Calculated properties

tetragonal Zn4SeTe3 in I-42m
functional: PET-MAD-S 1.6 (machine-learned potential)
frequency of the lowest Γ-point optical mode (negative values denote imaginary frequencies): 63.49 cm-1

orthorhombic MgZn3O4 in Pmm2, (001) plane strained biaxially by -3%, remaining dimensions unchanged
functional: rigid-ion Morse (force field)
frequency of the lowest Γ-point optical mode (negative values denote imaginary frequencies): 77.76 cm-1

cubic LiGa2 in Fm-3m
functional: r2SCAN+D3(BJ)
frequency of the lowest Γ-point optical mode (negative values denote imaginary frequencies): 116.2 cm-1

cubic PtCoSi in F-43m
functional: MACE-MPA-0 (machine-learned potential)
frequency of the lowest Γ-point optical mode (negative values denote imaginary frequencies): 206.7 cm-1

tetragonal HfZr2S6 in I4/mmm
functional: MACE-MPA-0 (machine-learned potential)
frequency of the lowest Γ-point optical mode (negative values denote imaginary frequencies): 36.72 cm-1

wurtzite CdS in P63mc, -1% uniaxial strain along [11-20]
functional: DFT-PBEsol
frequency of the lowest Γ-point optical mode (negative values denote imaginary frequencies): 42.23 cm-1

trigonal RuPdIrSi6 in P3m1
functional: MACE-MPA-0 (machine-learned potential)
frequency of the lowest Γ-point optical mode (negative values denote imaginary frequencies): 30.17 cm-1

rhombohedral CdGeN2 (cadmium germanium nitride) in R3m
functional: MACE-MPA-0 (machine-learned potential)
frequency of the lowest Γ-point optical mode (negative values denote imaginary frequencies): 63.02 cm-1

trigonal In3B3N5As in P3m1
functional: PET-OMAD-S (machine-learned potential)
frequency of the lowest Γ-point optical mode (negative values denote imaginary frequencies): -62.01 cm-1

orthorhombic GeSiO4 in Cmmm, same cell size and shape as TiSiO4
functional: SevenNet-l3i5 (machine-learned potential)
frequency of the lowest Γ-point optical mode (negative values denote imaginary frequencies): 208.4 cm-1

rhombohedral GeSi4C5 in R3m
functional: GFN1-xTB (tight binding)
frequency of the lowest Γ-point optical mode (negative values denote imaginary frequencies): 117.2 cm-1

HgBe3S2Se2 in Pmm2
functional: PET-MAD-S 1.6+D3(BJ) (machine-learned potential)
frequency of the lowest Γ-point optical mode (negative values denote imaginary frequencies): 27.94 cm-1

LiInS2 in P3m1
functional: DFT (LDA)
frequency of the lowest Γ-point optical mode (negative values denote imaginary frequencies): 55.24 cm-1

hexagonal boron nitride, (0001) plane strained biaxially by +1.5%, remaining dimensions unchanged
functional: DFT (LDA)
frequency of the lowest Γ-point optical mode (negative values denote imaginary frequencies): 46.20 cm-1

hexagonal In6SiS in P-6m2
functional: MACE-MPA-0 (machine-learned potential)
frequency of the lowest Γ-point optical mode (negative values denote imaginary frequencies): -55.01 cm-1

tetragonal Co2PtNi in P4/mmm
functional: RPBE
frequency of the lowest Γ-point optical mode (negative values denote imaginary frequencies): 130.3 cm-1